DFT results

Compound & Symmetry & Theory & Remark & Bulk modulus K [GPa] & expt. \\
\hline
BaZrSb$_2$O$_8$ & P$\bar{3}$m1 & PBEsol0 & - & 64 & - \\
IrRh$_2$Ga$_3$ & P4/mmm & PBEsol & - & 222 & - \\
Rh$_2$ZnAl & P4/mmm & PBEsol & - & 207 & - \\
InGaBr6 & C2 & PET-MAD-S 1.6+D3(BJ) (machine-learned potential) & - & 17 & - \\
CaSn$_2$S$_3$ & P$\bar{3}$m1 & PBEsol & - & 61 & - \\
TiCoIrAl & Pmmm & PBEsol & - & 214 & - \\
2H-GaSb & - & r2SCAN & - & 53 & GaSb (zincblende, F-43m): bulk modulus 56.3 GPa \\
CaLuS$_2$ & P6$_3$/mmc & PET-OMAD-S (machine-learned potential) & - & 70 & - \\
TaRhPtMn & I$\bar{4}$m2 & PBEsol & - & 236 & - \\
Al$_6$NP$_4$As & P3m1 & PET-OMAD-S (machine-learned potential) & - & 87 & - \\
Ga$_4$NP$_2$Sb & P3m1 & HSE06 & - & 83 & - \\
HfTi$_2$O & Cmmm & PBEsol & - & 163 & - \\
Ba2SrCa3As6 & R32 & LDA & - & 48 & - \\
Mg$_2$TiCd & P4/mmm & HSE06 & not the ground state & 55 & - \\
HfCoGe2Si2 & R3m & SevenNet-l3i5 (machine-learned potential) & - & 131 & - \\
Cu2SnS2Se & Imm2 & PBEsol & - & 74 & - \\
Y2AgGe & Amm2 & HSE06 & - & 74 & - \\
AgSeF6 & Fm-3m & PBEsol & - & 52 & - \\
Sc2AgZn & Cmcm & PET-OMat-S (machine-learned potential) & - & 75 & - \\
Co$_2$Al$_3$ & P$\bar{3}$m1 & LDA & - & 156 & - \\
Hf$_3$Ru$_2$Pd & P4/mmm & SevenNet-l3i5 (machine-learned potential) & - & 172 & - \\
TiVIr2O8 & Immm & SevenNet-0 (machine-learned potential) & - & 227 & - \\
Cu$_2$GaAl & C2/m & HSE06 & - & 98 & - \\
InGaAl2Sb4 & #111 & PBEsol & - & 50 & - \\